First-principles data

Calculations on a surface Al atom (bonded to 6 Ni and 4 Al, and to Mg of the adsorbate; 0.1 Å below the adsorbate-free surface's top heavy atom) beside adsorbed MgCp2 (with a ligand detached from its metal) on bare (110) face of NiAl (coverage 1.08 per nm²) with PBEsol ΔSCF on r²SCAN+rVV10 geometries (remark: its lab check passed, but had no case like this; partly dissociated, with a bond stretched by over 18%) yield a core-level Al 2p3/2 binding-energy shift (relative to the substrate's own line) of -0.08 eV.
Calculations on a surface Al atom (bonded to 3 N, and to N of the adsorbate; 0.1 Å above the adsorbate-free surface's top heavy atom; one of 3 alike) beside reacted W(NtBu)2(NMe2)2 (split into C10H24N3W (on Al and N) and C2H6N (on Al)) on bare (10-10) face of AlN (coverage 0.59 per nm²) with PBEsol ΔSCF on r²SCAN+rVV10 geometries (remark: its lab check passed, but had no case like this; other products may be lower) yield a core-level Al 2p3/2 binding-energy shift (relative to the substrate's own line) of 0.11 eV.
With PBEsol ΔSCF on r²SCAN+rVV10 geometries, we obtain for an Al atom (bonded to C, and to 3 Mo of the surface) of intact adsorbed AlHMe2 on adsorbate-free Mo (110) facet (coverage 0.89 per nm²) (remark: not checked against measurements; partly dissociated, with a bond stretched by over 18%; at best metastable, as a reacted form is lower) a core-level Al 2p3/2 binding-energy shift (relative to Al bonded to H and 2 C in gaseous AlHMe2, after adding the adsorbate-free surface's work function) of -2.43 eV.
With r²SCAN ΔSCF on r²SCAN+rVV10 geometries, we obtain for an Al atom (in AlCl2; bonded to 2 Cl, and to 3 Ta of the surface) of the adsorbed product of the step AlCl3 → AlCl2* + Cl* on adsorbate-free Ta (110) facet (coverage 0.81 per nm²) (remark: not checked against measurements; the product may have lower forms) a core-level Al 2p3/2 binding-energy shift (relative to Al bonded to 3 Cl in gaseous AlCl3, after adding the adsorbate-free surface's work function) of -4.39 eV, an initial-state part of the Al 2p3/2 shift (relative to Al bonded to 3 Cl in gaseous AlCl3, after adding the adsorbate-free surface's work function) of -1.00 eV and a final-state (screening) part of the Al 2p3/2 shift (relative to Al bonded to 3 Cl in gaseous AlCl3, after adding the adsorbate-free surface's work function) of -3.39 eV.
Calculations on an Al atom (bonded to O and 2 C, and to F of the surface) of intact adsorbed AlMe2(OiPr) on (0001) surface of β-Si3N4 with 6.0 F/nm² and 6.0 NH/nm² (coverage 0.67 per nm²) with HSE06 ΔSCF on r²SCAN+rVV10 geometries (remark: not checked against measurements; at best metastable, as a reacted form is lower) yield a core-level Al 2p3/2 binding-energy shift (relative to Al bonded to O and 2 C in gaseous AlMe2(OiPr)) of -0.99 eV.
Calculations on a surface Al atom (bonded to 3 O, and to Cl of the adsorbate; 0.3 Å above the adsorbate-free surface's top heavy atom) beside intact adsorbed SiH3Cl on bare (0001) surface of α-Al2O3 (coverage 0.73 per nm²) with PBEsol ΔSCF on r²SCAN+rVV10 geometries (remark: its lab check passed, but had no case like this; partly dissociated, with a bond stretched by over 18%; at best metastable, as a reacted form is lower; a bond of the surface opens) yield a core-level Al 2p3/2 binding-energy shift (relative to the substrate's own line) of -0.19 eV.
Calculations on an Al atom (bonded to O and 2 C, and to F of the surface) of intact adsorbed AlMe2(OiPr) on fluorinated monoclinic HfO2(-111), with 18.3 F per nm² (coverage 0.76 per nm²) with HSE06 ΔSCF on r²SCAN+rVV10 geometries (remark: not checked against measurements; the surface is metastable, as it has a lower form; a bond of the surface opens) yield a core-level Al 2p3/2 binding-energy shift (relative to Al bonded to O and 2 C in gaseous AlMe2(OiPr)) of 0.89 eV.
With PBEsol ΔSCF on r²SCAN+rVV10 geometries, we obtain for an Al atom (in AlCl2; bonded to 2 Cl, and to Si of the surface) of the adsorbed product of the step Si-H* + AlCl3 → Si-AlCl2* + HCl on (100)-oriented Si0.5Ge0.5 in the 2×1 dimer reconstruction with one chemisorbed H at every dimer atom (coverage 0.82 per nm²) (remark: not checked against measurements; one random arrangement of the alloy; the product may have lower forms) a core-level Al 2p3/2 binding-energy shift (relative to Al bonded to 3 Cl in gaseous AlCl3) of -3.31 eV.
With r²SCAN ΔSCF on r²SCAN+rVV10 geometries, we obtain for an Al atom (in a molecule with no bond to the surface; bonded to 3 H and N) of intact adsorbed AlH3(NMe3) on silanol-terminated SiO2 (α-cristobalite, (101) face) with 4.9 single ≡Si–OH sites per nm² (coverage 0.61 per nm²) (remark: not checked against measurements) a core-level Al 2p3/2 binding-energy shift (relative to Al bonded to 3 H and N in gaseous AlH3(NMe3)) of 0.84 eV, an initial-state part of the Al 2p3/2 shift (relative to Al bonded to 3 H and N in gaseous AlH3(NMe3)) of 1.56 eV and a final-state (screening) part of the Al 2p3/2 shift (relative to Al bonded to 3 H and N in gaseous AlH3(NMe3)) of -0.72 eV.
With HSE06 ΔSCF on r²SCAN+rVV10 geometries, we obtain for an Al atom (in AlCl2; bonded to 2 Cl, and to 3 O of the surface) of the adsorbed product of the step O-H* + AlCl3 → O-AlCl2* + HCl on hydroxylated β-Ga2O3(010) (5.8 terminal OH/nm², 5.8 bridging OH/nm²) (coverage 0.73 per nm²) (remark: not checked against measurements; the product may have lower forms) a core-level Al 2p3/2 binding-energy shift (relative to Al bonded to 3 Cl in gaseous AlCl3) of -2.81 eV.
With PBEsol ΔSCF on r²SCAN+rVV10 geometries, we obtain for an Al atom (in C2H6Al; bonded to 2 C, and to 2 Ge of the surface) of the adsorbed product of the step AlMe3 → AlMe2* + Me* on clean Ge(100)-p(2×2) surface with asymmetric dimers (coverage 0.78 per nm²) (remark: not checked against measurements; the product may have lower forms) a core-level Al 2p3/2 binding-energy shift (relative to Al bonded to 3 C in gaseous AlMe3) of -2.10 eV.
With CCSD(T) with a fixed core hole on r²SCAN+rVV10 geometries, we obtain for an Al atom (bonded to C) of gaseous methylaluminium (AlMe) (isolated molecule) (remark: its lab check passed, but lacked some of these elements) a core-level Al 2p3/2 binding-energy shift (relative to Al bonded to 3 Cl in gaseous AlCl3) of -2.03 eV.
With HSE06 ΔSCF on r²SCAN+rVV10 geometries, we obtain for an Al atom (bonded to 3 N, and to O of the surface) of intact adsorbed Al(NMe2)3 on OH/H-terminated Si(100)-(2×1) (one of each per dimer, all OH on the same side of the dimer row) (coverage 0.85 per nm²) (remark: not checked against measurements; the surface is metastable, as it has a lower form; at best metastable, as a reacted form is lower) a core-level Al 2p3/2 binding-energy shift (relative to Al bonded to 3 N in gaseous Al(NMe2)3) of -1.27 eV.